{"compound": "amorphous SiO2 surface model (OH coverage = 4.1 nm⁻²)", "system": "band of the O-H stretch of hydrogen-bonded OH bonded to Si (the lower in wavenumber of 2 such; one mode per cell) at the reacting site before the step O-H* + Si(nPr)(OMe)3 → O-Si(OMe)3* + C3H8, cell area 1.5 nm²", "method": "DFT (PBEsol)", "remark": "such values missed their lab check in r2SCAN+rVV10; one small patch, and a learned potential made the glass", "harmonic frequency [1/cm]": 3166}